DFT results

optB88-vdW on rev-vdW-DF2 geometries predicts that an ordered monolayer of the alcohol C8H18O (R-OH → RO* + H*, R = octyl, H* on a surface anion) on bare α-Al2O3(1-102) (remark: not checked against measurements; a small difference, which magnifies errors) has an incremental reaction energy per added molecule (2.74 → 4.11 nm⁻², negative if exothermic) of -3.0 eV.
optB88-vdW on rev-vdW-DF2 geometries gives an ordered monolayer of the phosphonic acid C11H25O4P (R-PO(OH)2 → RPO3H* + ½ H2, R = 11-hydroxyundecyl) on adsorbate-free Ta(110) surface (remark: not checked against measurements; a small difference, which magnifies errors) an incremental reaction energy per added molecule (3.72 → 4.35 nm⁻², negative if exothermic) of -5.2 eV and an incremental reaction energy per added molecule (4.35 → 5.21 nm⁻², negative if exothermic) of -3.4 eV.
r²SCAN+rVV10 on rev-vdW-DF2 geometries predicts that an ordered monolayer of the phosphonic acid C18H39O3P (R-PO(OH)2 → RPO3* + H2, R = octadecyl) on adsorbate-free Pt(111) surface (remark: not checked against measurements; a small difference, which magnifies errors) has an incremental reaction energy per added molecule (3.75 → 4.28 nm⁻², negative if exothermic) of -2.3 eV and an incremental reaction energy per added molecule (4.28 → 5.00 nm⁻², negative if exothermic) of -0.7 eV.
optB88-vdW on rev-vdW-DF2 geometries gives an ordered monolayer of the phosphonic acid C18H39O3P (R-PO(OH)2 → RPO3* + H2, R = octadecyl) on adsorbate-free Ag(111) surface (remark: not checked against measurements; a small difference, which magnifies errors) an incremental reaction energy per added molecule (3.47 → 3.97 nm⁻², negative if exothermic) of -0.5 eV and an incremental reaction energy per added molecule (3.97 → 4.63 nm⁻², negative if exothermic) of -1.5 eV.
BEEF-vdW on rev-vdW-DF2 geometries predicts that an ordered monolayer of the phosphonic acid C12H27O3P (R-PO(OH)2 → RPO3H* + H*, R = dodecyl, H* on a surface anion) on bare tetragonal SrTiO3(001), TiO2-ended (remark: not checked against measurements; a small difference, which magnifies errors) has an incremental reaction energy per added molecule (2.20 → 3.30 nm⁻², negative if exothermic) of -3.7 eV.
rev-vdW-DF2 gives an ordered monolayer of the carboxylic acid C7H5F9O2 (R-COOH → RCOO* + H*, R = 1H,1H,2H,2H-perfluorohexyl, H* on a surface anion) on uncoated rutile-phase TiO2(110) (remark: not checked against measurements; sensitive to the slab's thickness; a small difference, which magnifies errors; at one density or more, protons moved, so the layer isn't quite the equation's product) an incremental reaction energy per added molecule (2.61 → 3.49 nm⁻², negative if exothermic) of -1.2 eV.